Computed values

compound & space group & case & method & remark & result & measured \\
\hline
an adatom of Sb on free-standing monolayer 2H-MoS2 & - & - & dielectric-dependent range-separated hybrid r²SCAN & such values missed their lab check & (1+/0) thermodynamic transition level above the valence band edge 1.16 eV; donor ionization energy (1+/0) 1.59 eV; absolute (+1/0) transition level (vacuum level = 0) -5.50 eV; acceptor ionization energy (0/1-) 2.61 eV; (0/1-) thermodynamic transition level below the conduction band edge 0.14 eV; absolute (0/-1) transition level (vacuum level = 0) -4.05 eV & - \\
beta-Si$_3$N$_4$ & P6$_3$/m & Pt$_\text{Si}$ defect, total magnetic moment 0 μB for q = -2 and 1 μB for q = -3 & DD-r²SCAN & the spin is unsure & (2-/3-) thermodynamic transition level above the valence band edge 4.21 eV; (2-/3-) thermodynamic transition level below the conduction band edge 2.74 eV & - \\
α-GeSe & - & Ti$_\text{Ge}$ defect & r²SCAN+rVV10 with HSE06 band edges & less sure for a partly filled d or f shell; a charge may not be stable; this method missed its lab check & (2+/1+) thermodynamic transition level above the valence band edge 0.18 eV; (2+/1+) thermodynamic transition level below the conduction band edge 1.17 eV; acceptor ionization energy (0/1-) 1.17 eV; (0/1-) thermodynamic transition level below the conduction band edge 0.19 eV; (1-/2-) thermodynamic transition level above the valence band edge 1.24 eV; (1-/2-) thermodynamic transition level below the conduction band edge 0.11 eV & - \\
wurtzite GaN & P63mc & vacancy of Ga, net spin 1 μB at charge -2 and 0 μB at charge -3 & r²SCAN & this method missed its lab check & (2-/3-) thermodynamic transition level above the valence band edge 1.73 eV; (2-/3-) thermodynamic transition level below the conduction band edge 0.63 eV & - \\
Mn_W + H adatom pair in a suspended 2H-WSe$_2$ monolayer & - & - & dielectric-dependent range-separated hybrid r²SCAN & the same atoms are lower as another defect; such values missed their lab check & (1-/2-) thermodynamic transition level above the valence band edge 2.74 eV; (1-/2-) thermodynamic transition level below the conduction band edge -0.16 eV; absolute (-1/-2) transition level (vacuum level = 0) -3.03 eV & - \\
Si on Hf's site in free-standing monolayer 1T-HfS2 & - & - & rev-vdW-DF2 & such values missed their lab check & (2+/0) thermodynamic transition level above the valence band edge -0.36 eV; (2+/0) thermodynamic transition level below the conduction band edge 1.58 eV; absolute (+2/0) transition level (vacuum level = 0) -6.88 eV & - \\
Si & - & Sc$_\text{i}$ defect, total magnetic moment 1 μB for q = +2 and 2 μB for q = +1 & HSE & the spin is unsure & (2+/1+) thermodynamic transition level above the valence band edge 0.55 eV; (2+/1+) thermodynamic transition level below the conduction band edge 0.59 eV & Si (Fd-3m): defect level below the conduction band 0.5 eV (for Sc, double donor, interstitial) \\
monoclinic HfO$_2$ & - & V$_\text{O}$-V$_\text{O}$ complex, ground-state structure at each charge state q & HSE & its two charges lie on unlike sites or axes; not checked against measurements & acceptor ionization energy (0/1-) 4.91 eV; rate of change with pressure of E$_T$ − E$_V$ for the (0/-1) level -1 meV/GPa; ∂(E$_{CBM}$ − ε(0/-1))/∂P 1 meV/GPa & - \\